Computed values

[PBE+D3(BJ)] WReSe4 (Cm), sheet, 1 layer: cleavage energy Ecl = 0.57 J/m2
[PET-MAD-S 1.6+D3(BJ) (machine-learned potential)] WMoS4 (Pmma), sheet, 3 layers: cleavage energy Ecl = 0.51 J/m2
[PBE+D3(BJ)] InAlTe3 (Cm), sheet, 2 layers: cleavage energy Ecl = 0.35 J/m2
[MACE-MPA-0+D3(BJ) (machine-learned potential)] HfSSe (C2/m), sheet, 3 layers: cleavage energy Ecl = 0.45 J/m2
[PET-OMAD-S+D3(BJ) (machine-learned potential)] BiSbS3 (Cm), sheet, 2 layers: cleavage energy Ecl = 0.60 J/m2
[PBE+D3(BJ)] γ-InSe (R3m), sheet, 3 layers: cleavage energy Ecl = 0.31 J/m2
[PBE+D3(BJ)] monoclinic In2Ga2S3Te (Cm, no. 8), atomically thin sheet, 1L nanosheet: cleavage energy Ecl = 0.26 J/m2
[PBE+D3(BJ)] trigonal VSe2 (P-3m1, no. 164), atomically thin sheet, 4-layer-thick film (remark: not the ground state): cleavage energy Ecl = 0.63 J/m2
[PET-OMat-S+D3(BJ) (machine-learned potential)] 1T-SnSSe, atomically thin sheet, 3-layer-thick film: cleavage energy Ecl = 0.36 J/m2
[MACE-MPA-0+D3(BJ) (machine-learned potential)] monoclinic Bi2Br3I3 (Cm, no. 8), atomically thin sheet, 1L nanosheet: cleavage energy Ecl = 0.16 J/m2
[PBE+D3(BJ)] monoclinic Sn3SSe5 (Cm, no. 8), atomically thin sheet, 2-layer-thick film: cleavage energy Ecl = 0.37 J/m2
[PET-MAD-S 1.6+D3(BJ) (machine-learned potential)] W2S3Se (P21/m), sheet, 1 layer: cleavage energy Ecl = 0.46 J/m2
[PBE+D3(BJ)] ZrTiSe4 (P2/m), sheet, 1 layer: cleavage energy Ecl = 0.50 J/m2
[PBE+D3(BJ)] Sn2TeS2Se (Cm), sheet, 2 layers: cleavage energy Ecl = 0.37 J/m2
[LDA] B3P2N (Cmcm), sheet, 1 layer: cleavage energy Ecl = 0.21 J/m2
[r²SCAN+D3(BJ)-ATM] monoclinic Sn4Se5S3 (Cm, no. 8), atomically thin sheet, 2-layer-thick film: cleavage energy Ecl = 0.25 J/m2
[PBE+D3(BJ)] rhombohedral Bi2Te2S (R-3m, no. 166), atomically thin sheet, 2-layer-thick film: cleavage energy Ecl = 0.43 J/m2
[rev-vdW-DF2] 2H-WS2 (P63/mmc, no. 194), atomically thin sheet, 4-layer-thick film: cleavage energy Ecl = 0.39 J/m2
[vdW-DF2] C (Fmmm), sheet, 2 layers: cleavage energy Ecl = 0.42 J/m2
[LDA] molybdite (MoO3), atomically thin sheet, 2-layer-thick film: cleavage energy Ecl = 0.41 J/m2
[SevenNet-l3i5+D3(BJ) (machine-learned potential)] Ge2SiP3 (Cm), sheet, 1 layer: cleavage energy Ecl = 0.48 J/m2
[PBE+D3(BJ)] orthorhombic WMoSe4 (Pmma, no. 51), atomically thin sheet, 3-layer-thick film: cleavage energy Ecl = 0.59 J/m2
[PBE+D3(BJ)] skippenite (Bi2Se2Te), atomically thin sheet, 2-layer-thick film: cleavage energy Ecl = 0.43 J/m2
[revPBE+D3(BJ)] rhombohedral Ga2TeSe (R3m, no. 160), atomically thin sheet, 1L nanosheet: cleavage energy Ecl = 0.50 J/m2
[MACE-MPA-0+D3(BJ) (machine-learned potential)] portlandite CaH2O2, atomically thin sheet, 2-layer-thick film: cleavage energy Ecl = 0.41 J/m2
[PBE+D3(BJ)] monoclinic Sb4SeS5 (Cm, no. 8), atomically thin sheet, 1L nanosheet: cleavage energy Ecl = 0.36 J/m2
[SevenNet-l3i5+D3(BJ) (machine-learned potential)] rhombohedral AlGaMgS4 (R3m, no. 160), atomically thin sheet, 1L nanosheet: cleavage energy Ecl = 0.58 J/m2
[PET-OMAD-S+D3(BJ) (machine-learned potential)] monoclinic BiGaTa2Se8 (P2, no. 3), atomically thin sheet, 2-layer-thick film: cleavage energy Ecl = 0.73 J/m2
[PET-OMat-S+D3(BJ) (machine-learned potential)] monoclinic MgCdI4 (C2/m, no. 12), atomically thin sheet, 4-layer-thick film: cleavage energy Ecl = 0.22 J/m2
[LDA] trigonal TlGaSSe (P3m1, no. 156), atomically thin sheet, 2-layer-thick film: cleavage energy Ecl = 0.19 J/m2
[PET-OMat-S+D3(BJ) (machine-learned potential)] monoclinic WMoO4 (Cm, no. 8), atomically thin sheet, 1L nanosheet: cleavage energy Ecl = 0.40 J/m2
[PBE+D3(BJ)] orthorhombic WTe2, atomically thin sheet, 2-layer-thick film: cleavage energy Ecl = 0.59 J/m2